Magnéli phase V9O17; LDA; net moment: 0.42 μB per atom
orthorhombic FeCo2Rh in #62; HSE (remark: doubtful: it relaxed to a cell whose proportions differ from the given one's by over 8%); net moment: 2.07 μB per atom
tetragonal SrCuMnGe2 in #119; r²SCAN; net moment: 0.80 μB per atom
MnCo3Pd in Imm2, -3.6% biaxial strain in the (010) plane, other dimensions held; HSE; net moment: 1.93 μB per atom
B2 CuTi in Pm-3m; LDA (remark: doubtful); net moment: 0.31 μB per atom
cubic ReRu2Sb in #225, in the MnRu2Sb lattice; r²SCAN; net moment: 0.96 μB per atom
trigonal VW4S6Se4 in #156; LDA (VWN); net moment: 0.00 μB per atom
hexagonal manganese disulfide in #186, ε_biax = -3.6% in the (0001) plane, all other strains zero; rev-vdW-DF2; net moment: 0.84 μB per atom